Computed values

Task: estimate the GGA-PBEsol result for SrAl2S4 in I422 (-1.6% biaxial strain in the (110) plane).
Answer: mean atomic volume 22 Å³ per atom

Q: What does DFT-LDA give for Sn$_2$GaSbS$_5$ in R3m, rhombohedral?
A: The mean atomic volume is 22 Å³ per atom.

Task: estimate the HISS result for Fe$_6$GaGe in P4/mmm, tetragonal.
Answer: mean atomic volume 13 Å³ per atom

Task: estimate the r2SCAN+D3(BJ) result for Ar in Pm-3n (at 1.5 GPa).
Answer: mean atomic volume 31 Å³ per atom

Q: What does r²SCAN give for Zr$_2$Pt$_2$GaSb in I$\bar{4}$2d, tetragonal (pressure: 2 GPa)?
A: The mean atomic volume is 20 Å³ per atom.

Task: estimate the PET-MAD-S 1.6 (machine-learned potential) result for NbAl in Cmmm, orthorhombic.
Answer: mean atomic volume 17 Å³ per atom

Q: What does GGA-PBEsol give for Ga$_2$TaNbO$_8$ in Cmmm, orthorhombic?
A: The mean atomic volume is 11 Å³ per atom.

Q: What does MACE-MPA-0 (machine-learned potential) give for BSbO$_4$ in F$\bar{4}$3m, cubic?
A: The mean atomic volume is 19 Å³ per atom.

Task: estimate the HSE result for Mg$_3$Ir$_2$RhSi$_3$ in P$\bar{6}$2m, hexagonal.
Answer: mean atomic volume 14 Å³ per atom

Task: estimate the PET-MAD-S 1.6 (machine-learned potential) result for LiAlI$_4$ in I$\bar{4}$, tetragonal ((100) plane strained biaxially by -1.5%).
Answer: mean atomic volume 40 Å³ per atom

Task: estimate the PET-OMat-S (machine-learned potential) result for ZnCuSb$_2$ in Amm2, orthorhombic.
Answer: mean atomic volume 23 Å³ per atom

Q: What does HSE give for Ti$_2$TaC$_2$ in C2/c, monoclinic?
A: The mean atomic volume is 12 Å³ per atom.